With r2SCAN meta-GGA, we obtain for the (110) facet of SrCO3 in Ama2 (film 8.0 angstroms in thickness) a mean NN distance of 1.520 Å, a vertical distance between the film's topmost and bottommost nuclei of 7.241 Å and a minimum interatomic distance of 1.261 Å.
With r2SCAN meta-GGA, we obtain for the (100) facet of Ni3Ge in I4/mmm (film 3.6 angstroms in thickness) a mean NN distance of 2.391 Å, a vertical distance between the film's topmost and bottommost nuclei of 1.916 Å and a minimum interatomic distance of 2.389 Å.
With HSE06 hybrid DFT, we obtain for the (100) facet of AgInSe2 in Pna2_1 (film 7.3 angstroms in thickness) a mean NN distance of 2.541 Å, a vertical distance between the film's topmost and bottommost nuclei of 5.389 Å and a minimum interatomic distance of 2.525 Å.
Calculations on the (11-20) facet of Na4AgCl5 in R-3m (film 7.9 angstroms in thickness) with DFT (PBEsol) yield a mean NN distance of 2.656 Å, a vertical distance between the film's topmost and bottommost nuclei of 6.157 Å and a minimum interatomic distance of 2.469 Å.
Calculations on the (10-10) facet of ErCuPb in P6_3mc (film 3.9 angstroms in thickness) with DFT (PBEsol) yield a mean NN distance of 2.718 Å, a vertical distance between the film's topmost and bottommost nuclei of 3.197 Å and a minimum interatomic distance of 2.610 Å.
Calculations on the (010) facet of SnGe4C in Cm (film 7.6 angstroms in thickness) with r2SCAN meta-GGA yield a mean NN distance of 2.149 Å, a vertical distance between the film's topmost and bottommost nuclei of 6.637 Å and a minimum interatomic distance of 1.872 Å.
With r2SCAN meta-GGA, we obtain for the (110) facet of Zr4NbZn5 in P4/mmm (film 7.1 angstroms in thickness) a mean NN distance of 2.753 Å, a vertical distance between the film's topmost and bottommost nuclei of 5.074 Å and a minimum interatomic distance of 2.554 Å.
With DFT (PBEsol), we obtain for the (11-20) facet of CoCu2Al in R3m (film 3.9 angstroms in thickness) a mean NN distance of 2.392 Å, a vertical distance between the film's topmost and bottommost nuclei of 2.965 Å and a minimum interatomic distance of 2.194 Å.